DFT results

SiO2 on Si3N4, N atom (bonded to 3 Si at 1.72 to 1.74 Å; 2.5 Å from the defect's centre; 3.2 Å into the amorphous Si3N4 from the interface) at an N dangling bond (backed by two Si) with Se in place of the N (charge 0; 5.6 Å into the amorphous Si3N4 from the interface) in a stack by HSE06 ΔSCF (remark: atoms' shifts narrowly missed their lab check; one small model of the interface) => core-level N 1s binding-energy shift (relative to the mean line inside the amorphous Si3N4 without the defect) -0.50 eV
(101)-oriented α-cristobalite SiO2 with a single-silanol surface concentration of 4.9 × 10¹⁴ cm⁻², N atom (in C9H23HfN2O; bonded to 2 C and Hf; one of 2 alike) of the adsorbed product of the step O-Hf(NEtMe)3* + iPrOH → O-Hf(NEtMe)2(OiPr)* + HNEtMe (earlier: Hf(NEtMe)4 binds at O-H and loses NEtMe as HNEtMe), coverage 0.61 per nm² by HSE06 ΔSCF on r2SCAN+rVV10 geometries (remark: not checked against measurements; the product may have lower forms) => core-level N 1s binding-energy shift (relative to N bonded to 2 C and Hf in gaseous Hf(NEtMe)4) -0.11 eV
hydroxylated α-Al2O3(0001), with 15.3 bridging OH per nm², N atom (in a molecule with no bond to the surface; bonded to 2 C and Hf; accepting an H bond from O; one of 4 alike) of intact adsorbed Hf(NEtMe)4, coverage 0.73 per nm² by HSE06 ΔSCF on r2SCAN+rVV10 geometries (remark: not checked against measurements) => core-level N 1s binding-energy shift (relative to N bonded to 2 C and Hf in gaseous Hf(NEtMe)4) -0.54 eV
Si(100)-2×1 surface saturated with H–Si–Si–OH dimers, all oriented the same way within a row, N atom (bonded to 2 C and Al; accepting an H bond from O) of intact adsorbed Al(NMe2)3, coverage 0.85 per nm² by PBEsol ΔSCF on r2SCAN+rVV10 geometries (remark: not checked against measurements; the surface is metastable, as it has a lower form; at best metastable, as a reacted form is lower) => core-level N 1s binding-energy shift (relative to N bonded to 2 C and Al in gaseous Al(NMe2)3) -1.05 eV